Sr3CoTaO7 (I4mm, #107)
functional: r2SCAN+U
E_form: -2.9 eV/atom

CaMn2N2 (P-3m1)
functional: DFT-r2SCAN
V/N: 13 Å3/atom

Cr3Si-type V3Pt
functional: DFT-r2SCAN
net magnetic moment μ: 0.0 μ_B/atom

NdRu2O5 (Pnma, #62)
functional: DFT-HSE06
remark: 4f levels left out
calculated smallest valence-to-conduction band separation at the same k-point: 1.18 eV

ThMn2GaGe (I4mm, #107), double counting: fixed, kelvin: 600
functional: r2SCAN+DMFT at 600 K with a fixed double counting
spectral weight on magnetic ions normalised to the total at the poorer edge of the DMFT energy gap, assigned 0 if there is no gap or a broad band sets it: 0.00 %

ZrTiCr2Ge2 (Pmc21, #26), (011) surface
functional: DFT-r2SCAN
surface energy σ: 1.9 J/m²

Y3Hf3N7 (Cmcm)
functional: r2SCAN+rVV10
V/N: 13 Å3/atom

ordered In0.5Ga1.5Se3 (P21, #4)
functional: r2SCAN+rVV10
net magnetic moment μ: 0.0 μ_B/atom

manganese dioxide (MnO2) (P-31m, #162)
functional: DFT-HSE06
calculated electronic band gap: 2.1 eV
experimental value: MnO2 (β): band gap = 0.26 eV (thermal gap from intrinsic conduction, intrinsic conductivity vs temperature)

Mn3Te4 (Fd-3m)
functional: DFT-r2SCAN
bulk modulus: 49 GPa

Ga2AlSbTe6 (P1, #1)
functional: r2SCAN+rVV10
net magnetic moment μ: 0.0 μ_B/atom

BiGeRuO7 (P1)
functional: r2SCAN+rVV10
V/N: 13 Å3/atom

RhZn3 (Pmmn)
functional: the learned potential PET-MAD, at its own relaxed structure and not DFT's
volume V after geometry optimisation with a machine-learned force field: 13.47 Å3/atom
formation energy ΔEf with structures relaxed and evaluated by a machine-learned interatomic potential: -0.388 eV/atom
machine-learned force field energy above the hull of competing phases at MLFF-optimised geometries: 13 meV/atom

Ti4BN2 (Cmcm), (131) surface
functional: DFT-r2SCAN
surface energy σ: 2.4 J/m²

Mo3PN4 (P-31m)
functional: r2SCAN+rVV10
net magnetic moment μ: 0.0 μ_B/atom

Cu4OI2 (Cm, #8)
functional: r2SCAN+rVV10
net magnetic moment μ: 0.0 μ_B/atom

Zn3Sb2P4 (R-3m, #166)
functional: r2SCAN+rVV10
E_form: 0.0 eV/atom

OsNbO4 (Pca21, #29)
functional: DFT-r2SCAN
calculated smallest valence-to-conduction band separation at the same k-point: 0.47 eV

Fe4CoB3 (Cmcm, #63)
functional: r2SCAN+DMFT at 600 K with a fixed double counting, paramagnetic
paramagnetic DMFT band gap: 0.0 eV
maximum root-mean-square z component of the instantaneous local moment in DMFT: 2.53 μ_B
maximum persistent local magnetic moment along one axis in the paramagnetic state (DMFT): 2.10 μ_B

BaMnCrV2O9H (P21/m, #11)
functional: a learned potential, on a structure that the potential relaxed and DFT didn't
volume of the MLFF-optimized structure without DFT optimization: 12.90 Å3/atom
MLIP formation energy (MLIP-relaxed structure, no DFT relaxation): -2.434 eV/atom
ML-potential decomposition energy (negative if stable, structure relaxed by the potential and not by DFT): 28 meV/atom

Ni5SbSe2 (I4/mmm)
functional: DFT-r2SCAN
net magnetic moment μ: 0.0 μ_B/atom

Ru2P2S (P21)
functional: r2SCAN+rVV10
V/N: 14 Å3/atom

Ir3Cu5 (P4/n)
functional: DFT-r2SCAN
crystal density: 14.48 g/cm3
decomposition energy ΔEd (compound minus competing phases): 143 meV/atom
atomization energy per atom: 4.96 eV/atom
density of states at the Fermi energy: 0.52 per eV per atom

Ti7Mn8Ga (Pm-3m, #221), double counting: fixed, bands: r2scan, kelvin: 600
functional: r2SCAN+DMFT at 600 K with a fixed double counting, paramagnetic
paramagnetic DMFT band gap: 0.0 eV

Fr3RaPt2PbSb3 (Pm, #6)
functional: r2SCAN+rVV10
V/N: 39 Å3/atom

MnFeO3 (Ibca, #73)
functional: r2SCAN+U
V/N: 11 Å3/atom

Cu3SiTe (P2/c, #13)
functional: DFT-r2SCAN
V/N: 17 Å3/atom

Cs2Mn3S4 (Ibam, #72), (123) surface
functional: DFT-r2SCAN
surface energy σ: 0.4 J/m²

Lu2ZnO4 (Fd-3m, #227)
functional: DFT-r2SCAN
crystal density: 8.48 g/cm3
atomization energy per atom: 6.16 eV/atom

FeNi4GeTe2 (R3m)
functional: DFT-r2SCAN
calculated electronic band gap: 0.0 eV

TaW2N5 (Pca21, #29)
functional: DFT-r2SCAN
V/N: 11 Å3/atom

Rh3Be2As (P-3m1)
functional: DFT-r2SCAN
crystal density: 9.28 g/cm3
decomposition energy ΔEd (compound minus competing phases): 82 meV/atom
atomization energy per atom: 5.01 eV/atom
density of states at the Fermi energy: 0.36 per eV per atom